With r²SCAN+rVV10 shifted to the HSE06 gap, we obtain for C14H15BrN2O4 in P2_1 a refractive index at 589 nm (at 37° from a) of 1.63, a refractive index at 589 nm (along b) of 1.72 and a refractive index at 589 nm (at 29° from c) of 1.79. Calculations on orpiment (As2S3) in P21/c with r²SCAN+rVV10 shifted to the HSE06 gap yield a refractive index at 589 nm (along b) of 2.70, a refractive index at 589 nm (along a) of 2.86 and a refractive index at 589 nm (perpendicular to the ab plane) of 3.12. As measured, it has a refractive index of 2.4 (orpiment, single crystal, at 671 nm, least principal value, Li line). Calculations on Sr4PdIr2O9 in P1 with r²SCAN shifted to the HSE06 gap yield a refractive index at 589 nm (nearly perpendicular to the ab plane) of 2.17, a refractive index at 589 nm (at 7° from b) of 2.19 and a refractive index at 589 nm (nearly perpendicular to the bc plane) of 3.15. Calculations on YPS4 in P-1 with r²SCAN+rVV10 shifted to the HSE06 gap yield a refractive index at 589 nm (at 26° from c) of 2.30, a refractive index at 589 nm (at 21° from b) of 2.38 and a refractive index at 589 nm (nearly perpendicular to the bc plane) of 2.47. With r²SCAN+rVV10 shifted to the HSE06 gap, we obtain for ordered Cs1.5Rb0.5CuAs in Pm a refractive index at 589 nm (at 27° from a) of 2.61, a refractive index at 589 nm (at 48° from c) of 3.07 and a refractive index at 589 nm (along b) of 3.41. With r²SCAN shifted to the HSE06 gap, we obtain for AcBiTiO6 in P-31c a refractive index at 589 nm (across c) of 2.27 and a refractive index at 589 nm (along c) of 2.09. Calculations on Ag2ScAlSe4 in Pmn2_1 with r²SCAN+rVV10 shifted to the HSE06 gap yield a refractive index at 589 nm (along a) of 2.59, a refractive index at 589 nm (along b) of 2.66 and a refractive index at 589 nm (along c) of 2.71. Calculations on Tb3WO6(BO3) in P6_3 with r²SCAN shifted to the HSE06 gap yield a refractive index at 589 nm (across c) of 2.04 and a refractive index at 589 nm (along c) of 2.08. With r²SCAN+rVV10 shifted to the HSE06 gap, we obtain for C18H14AuCl2PS in P-1 a refractive index at 589 nm (at 35° from a) of 1.84, a refractive index at 589 nm (at 29° from c) of 2.03 and a refractive index at 589 nm (at 25° from b) of 2.08. Calculations on ZnV2O2F8 in P-1 with r²SCAN+rVV10 shifted to the HSE06 gap yield a refractive index at 589 nm (at 32° from b) of 1.63, a refractive index at 589 nm (at 17° from a) of 1.64 and a refractive index at 589 nm (nearly perpendicular to the ab plane) of 1.82. With r²SCAN+U shifted to the HSE06 gap, we obtain for NaLiMnCl6 in P312 a refractive index at 589 nm (across c) of 2.35 and a refractive index at 589 nm (along c) of 2.20. Calculations on LiLa2NbO6 in P21/c with r²SCAN shifted to the HSE06 gap yield a refractive index at 589 nm (at 17° from c) of 2.13, a refractive index at 589 nm (along b) of 2.15 and a refractive index at 589 nm (at 18° from a) of 2.16. Calculations on AgBiO(SeO4) in C2/c with r²SCAN shifted to the HSE06 gap+SOC yield a refractive index at 589 nm (at 10° from a) of 2.16, a refractive index at 589 nm (along b) of 2.18 and a refractive index at 589 nm (nearly perpendicular to the ab plane) of 2.72. Calculations on KPb2CeSe4 in P2/m with r²SCAN+rVV10 shifted to the HSE06 gap yield a refractive index at 589 nm (at 49° from c) of 2.92, a refractive index at 589 nm (along b) of 2.97 and a refractive index at 589 nm (at 31° from a) of 3.10. Calculations on Co(IO3)2 in P21 with r²SCAN shifted to the HSE06 gap yield a refractive index at 589 nm (along b) of 1.88, a refractive index at 589 nm (at 35° from a) of 2.10 and a refractive index at 589 nm (at 35° from c) of 2.11. With r²SCAN+rVV10 shifted to the HSE06 gap, we obtain for KUBr6 in C2/m a refractive index at 589 nm (at 33° from c) of 1.99, a refractive index at 589 nm (along b) of 2.00 and a refractive index at 589 nm (at 47° from a) of 2.02. With r²SCAN+rVV10 shifted to the HSE06 gap, we obtain for C26H36N2O4 in P-1 a refractive index at 589 nm (at 36° from c) of 1.55, a refractive index at 589 nm (at 23° from a) of 1.86 and a refractive index at 589 nm (at 33° from b) of 1.96. With r²SCAN+rVV10 shifted to the HSE06 gap, we obtain for K2Li2NpTe4 in C2/m a refractive index at 589 nm (at 31° from c) of 2.31, a refractive index at 589 nm (at 52° from a) of 2.62 and a refractive index at 589 nm (at 28° from b) of 2.72. Calculations on SnGe2Se2S in Cmc2_1 with r²SCAN+rVV10 shifted to the HSE06 gap yield a refractive index at 589 nm (along a) of 3.13, a refractive index at 589 nm (along b) of 3.16 and a refractive index at 589 nm (along c) of 3.84. With r²SCAN shifted to the HSE06 gap, we obtain for Rb2Zn3SiP4 in C222 a refractive index at 589 nm (along a) of 3.09, a refractive index at 589 nm (along b) of 2.65 and a refractive index at 589 nm (along c) of 3.08. With r²SCAN shifted to the HSE06 gap+SOC, we obtain for K5PPo in P4/mmm a refractive index at 589 nm (across c) of 2.62 and a refractive index at 589 nm (along c) of 2.72. With r²SCAN shifted to the HSE06 gap, we obtain for Cs2Pb(SeO3)2 in R-3m a refractive index at 589 nm (across c) of 1.93 and a refractive index at 589 nm (along c) of 1.80. Calculations on Li4Ca3Si2N6 in C2/m with r²SCAN shifted to the HSE06 gap yield a refractive index at 589 nm (nearly perpendicular to the ab plane) of 2.12, a refractive index at 589 nm (at 9° from a) of 2.17 and a refractive index at 589 nm (along b) of 2.19. With r²SCAN+rVV10 shifted to the HSE06 gap, we obtain for Li2Pb2US6 in C2/m a refractive index at 589 nm (nearly perpendicular to the ab plane) of 2.64, a refractive index at 589 nm (at 5° from a) of 3.01 and a refractive index at 589 nm (along b) of 3.09.